1. Ta3VO10 in #6: r2SCAN meta-GGA harmonic mean of the directional hole effective masses 2.941 m_0
2. Ga8SnGeO16 in P-1: PBEsol+D3 harmonic mean of the directional hole effective masses 3.042 m_0
3. Al5Ga2N7 in #160: DFT (PBEsol) harmonic mean of the directional hole effective masses 0.672 m_0
4. ScInGa2O6 in #146: r2SCAN meta-GGA (remark: doubtful) harmonic mean of the directional hole effective masses 1.950 m_0
5. LaScSi2O7 in C2: revPBE (remark: doubtful) harmonic mean of the directional hole effective masses 2.024 m_0
6. TiSiC2 in R3m, -1.6% uniaxial strain along [0001]: r2SCAN+D3(BJ)-ATM harmonic mean of the directional hole effective masses 1.331 m_0, energy relative to the unstrained structure 3.274 meV per atom, σ (uniaxial, tension positive) -5.619 GPa
7. ordered W0.5Mo0.5Te2 in #187: rev-vdW-DF2 (remark: doubtful) harmonic mean of the directional hole effective masses 1.446 m_0, ν_VRH 0.185
8. Ga4P3As in Amm2: PBE+D3 harmonic mean of the directional hole effective masses 0.172 m_0
9. Cs2Au2I3Cl3 in #42, -3.6% uniaxial strain along [001]: DFT (PBE) harmonic mean of the directional hole effective masses 0.163 m_0, σ (uniaxial, tension positive) -0.571 GPa
10. ScAl2B5As8 in #8: DFT-LDA (remark: doubtful: the gap is so narrow that the bands may be inverted) harmonic mean of the directional hole effective masses 0.224 m_0
11. baddeleyite-type TaNO, -0.75% uniaxial strain along [100]: DFT (PBE) harmonic mean of the directional hole effective masses 1.260 m_0
12. CaCdF4 in #123: DFT-LDA harmonic mean of the directional hole effective masses 1.921 m_0
13. ordered Sn0.5Si0.5O2 in #69: r2SCAN meta-GGA (remark: doubtful) harmonic mean of the directional hole effective masses 1.604 m_0
14. Zn10SSe8Te in #8, -1% biaxial strain in the (001) plane: PBE+D3(BJ) (remark: doubtful) harmonic mean of the directional hole effective masses 0.323 m_0
15. sinoite (Si2N2O), -2.4% biaxial strain in the (001) plane, other dimensions held: DFT (PBEsol) (remark: doubtful) harmonic mean of the directional hole effective masses 2.774 m_0
16. WSeTe in #187, +2% biaxial strain in the (0001) plane: PBE+D3(BJ) (remark: doubtful) harmonic mean of the directional hole effective masses 0.837 m_0